Ta2AlC (11-20) (R3m), d_slab = 4.6 Å
functional: PBEsol
N(E) within ~0.2 eV of EF: 0.629 states/eV per atom

ZrSb (010) (Cmcm), d_slab = 5.2 Å
functional: r2SCAN
N(E) within ~0.2 eV of EF: 0.783 states/eV per atom

Ba2As (110) (Fm-3m), d_slab = 8.2 Å
functional: PBEsol
N(E) within ~0.2 eV of EF: 0.941 states/eV per atom

Au5Ag2In3 (001) (C2/c), d_slab = 7.7 Å
functional: r2SCAN
N(E) within ~0.2 eV of EF: 0.351 states/eV per atom

Pt2B, (010)-oriented film, approximately 8 Å thick, with Au on the outermost Pt sites
functional: PBEsol
N(E) within ~0.2 eV of EF: 0.334 states/eV per atom

V4Cr (R-3m), (10-11) surface, 13.8 Å film
functional: PBEsol
N(E) within ~0.2 eV of EF: 1.285 states/eV per atom

Hf2S (P-3m1)
functional: HSE06
N(E) within ~0.2 eV of EF: 0.206 states/eV per atom
mean Fermi speed: 6.594 10⁵ m/s

Zr6ZnSb2 (10-10) (P-62m), d_slab = 19.8 Å
functional: PBEsol
N(E) within ~0.2 eV of EF: 0.876 states/eV per atom

Ti3NbFe2 (P4/mmm), (110) surface, 10.4 Å film
functional: MGGAC
N(E) within ~0.2 eV of EF: 0.695 states/eV per atom

Ru2RhCoAl4 (11-20) (R3m), d_slab = 4.2 Å
functional: PBEsol
N(E) within ~0.2 eV of EF: 0.909 states/eV per atom
spin polarization P close to the Fermi level: -31.85 %
largest atomic spin magnetic moment: 1.388 Bohr magnetons

TaPtSe3Te (Cm)
functional: MS0
N(E) within ~0.2 eV of EF: 0.531 states/eV per atom

Ir5Pt (010) (Cmmm), d_slab = 11.6 Å
functional: PBEsol
remark: doubtful
N(E) within ~0.2 eV of EF: 1.232 states/eV per atom